Calculated properties

Within HSE, Bi2 O8 Pu1 Y1 (C2/m) is found to have a theoretical smallest direct band-gap energy Eg,dir of 2.11 eV. Within r²SCAN+rVV10, Cl2 Nb1 S2 (C2/m) is found to have an electron effective mass at 8° from the normal to the bc plane of 1.3 m_0, an effective mass of electrons along the crystallographic b axis of 2.7 m_0 and a me* (8° from [001]) of 3.1 m_0. Within r²SCAN, Ti2Pd9Zn (P4/mmm) is found to have a reflection dip wavelength λ_dip of 510 nm and a reflectance at the local minimum of the reflection spectrum of 59 %. Within r²SCAN, Cs1 Cu3 Dy2 S5 (Cmcm) is found to have a mean atoms-in-molecules (AIM) charge on Cs of 0.80 e, a mean atoms-in-molecules (AIM) charge on Dy of 1.92 e, a mean atoms-in-molecules (AIM) charge on Cu of 0.46 e and a mean atoms-in-molecules (AIM) charge on S of -1.20 e.